Simulation summary

reaction Ru(CH2CHCHCH2)(PhEt)* → Ru(PhEt)* + CH2CHCHCH2* on Ru(0001) precovered with 10.1 H per nm², 1.59 nm² cell, PhEt: ethylbenzene; r2SCAN+rVV10//rev-vdW-DF2 (remark: the same calculation in rev-vdW-DF2 missed its lab check on clean surfaces' barriers; the barrier may be far too high, as the path may not begin at the reactant's lowest pose; the search may have missed a lower arrangement of the layer; the saddle is mainly another motion than the bond's breaking); Ea from the adsorbed reactant: 1.84 eV; apparent activation energy relative to the gas-phase reactant: -1.45 eV; transition-state energy relative to that on the clean surface, both referenced to the gas phase: 2.00 eV